Computed values

| Compound | Case | Theory | Remark | Result |
|---|---|---|---|---|
| free pair of neutral lanthanum and hafnium atoms | lowest state found, impact parameter b = 0, vs. Ecm | scalar-relativistic LDA | not checked against measurements | distance of closest approach (at 300 eV) 0.995 Å; distance of closest approach (at 1000 eV) 0.748 Å; distance of closest approach (at 3000 eV) 0.554 Å |
| free pair of neutral lutetium and platinum atoms | lowest state found, impact parameter b = 0, vs. Ecm | scalar-relativistic LDA | not checked against measurements | distance of closest approach (at 300 eV) 0.981 Å; distance of closest approach (at 1000 eV) 0.759 Å; distance of closest approach (at 3000 eV) 0.578 Å |
| free pair of neutral phosphorus and iodine atoms | lowest state found, impact parameter b = 0, vs. Ecm | scalar-relativistic ωB97M-V | not checked against measurements | distance of closest approach (at 1000 eV) 0.573 Å; distance of closest approach (at 3000 eV) 0.3844 Å |
| free pair of neutral chlorine and molybdenum atoms | lowest state found, impact parameter b = 0, vs. Ecm | scalar-relativistic r2SCAN | not checked against measurements | distance of closest approach (at 1 eV) 1.734 Å; distance of closest approach (at 3 eV) 1.667 Å; distance of closest approach (at 10 eV) 1.516 Å; distance of closest approach (at 30 eV) 1.302 Å; distance of closest approach (at 100 eV) 1.032 Å; distance of closest approach (at 300 eV) 0.795 Å |
| free pair of neutral sulfur and argon atoms | lowest state found, impact parameter b = 0, vs. Ecm | scalar-relativistic MP2 | not checked against measurements | distance of closest approach (at 1 eV) 2.340 Å; distance of closest approach (at 3 eV) 1.772 Å; distance of closest approach (at 10 eV) 1.466 Å; distance of closest approach (at 30 eV) 1.221 Å; distance of closest approach (at 100 eV) 0.956 Å; distance of closest approach (at 300 eV) 0.685 Å |
| an isolated pair of neutral Ne and Lu atoms | lowest electronic state found, head-on collision, by centre-of-mass energy | scalar-relativistic r2SCAN | not checked against measurements | distance of closest approach (at 1000 eV) 0.505 Å; distance of closest approach (at 3000 eV) 0.3463 Å |
| free pair of neutral potassium and vanadium atoms | lowest state found, impact parameter b = 0, vs. Ecm | scalar-relativistic MP2 | not checked against measurements | distance of closest approach (at 10 eV) 1.521 Å; distance of closest approach (at 30 eV) 1.237 Å; distance of closest approach (at 100 eV) 0.937 Å; distance of closest approach (at 300 eV) 0.709 Å; distance of closest approach (at 1000 eV) 0.481 Å; distance of closest approach (at 3000 eV) 0.3196 Å |
| an isolated pair of neutral F and K atoms | lowest electronic state found, head-on collision, by centre-of-mass energy | scalar-relativistic LDA | not checked against measurements | distance of closest approach (at 1000 eV) 0.3647 Å; distance of closest approach (at 3000 eV) 0.2239 Å |